{"formula": "Mg2Zr5O12", "sg": "P1", "case": "neutral O vacancy defect (Vac_{O})", "xc": "DFT (r2SCAN)", "ΔM_tot per vacancy [μ_B]": 0.00}
{"formula": "Nb3AlC2", "sg": "P63/mmc", "case": "neutral Al vacancy defect (Vac_{Al})", "xc": "DFT (r2SCAN)", "ΔM_tot per vacancy [μ_B]": 0.00}
{"formula": "Th3P4-type hafnium(IV) nitride", "case": "neutral N vacancy defect (Vac_{N})", "xc": "DFT (r2SCAN)", "ΔM_tot per vacancy [μ_B]": 0.00}
{"formula": "LaPtAl4", "sg": "Cmcm", "case": "neutral Al vacancy", "xc": "DFT (r2SCAN)", "ΔM_tot per vacancy [μ_B]": 0.00}
{"formula": "Al2Te2Se", "sg": "Cc", "case": "neutral Se vacancy defect (Vac_{Se})", "xc": "r2SCAN+rVV10", "ΔM_tot per vacancy [μ_B]": 0.00}
{"formula": "Ca2Ag5Zn5", "sg": "Pmmm", "case": "neutral Ca vacancy defect (Vac_{Ca})", "xc": "DFT (r2SCAN)", "ΔM_tot per vacancy [μ_B]": 0.00}
{"formula": "Ca5Ga2N4", "sg": "Cmce", "case": "neutral N vacancy defect (Vac_{N})", "xc": "DFT (r2SCAN)", "ΔM_tot per vacancy [μ_B]": 0.42}
{"formula": "Mn2GaO4", "sg": "Imma", "case": "neutral Mn vacancy defect (Vac_{Mn})", "xc": "r2SCAN+U", "ΔM_tot per vacancy [μ_B]": 5}